First-principles data

DFT (PBE) predicts that rhombohedral AlScGaInO₆ (space group No. 146) (under uniaxial strain of +3% in the [0001] direction) has a mean transverse strain of -0.667 %.
DFT (PBE) gives trigonal ordered Mg₀.₅Cd₀.₅S (space group No. 156) (under uniaxial strain of +0.5% in the [11̄00] direction) a mean transverse strain of -0.172 %.
DFT (PBEsol) gives tetragonal GaInCu₂Se₄ (space group No. 82) (under uniaxial strain of +3% in the [001] direction) a mean transverse strain of -1.155 %.
r2SCAN meta-GGA predicts that rhombohedral NbNaN₂ (space group No. 166) (under uniaxial strain of -1% in the [11̄00] direction) has a mean transverse strain of 0.176 %.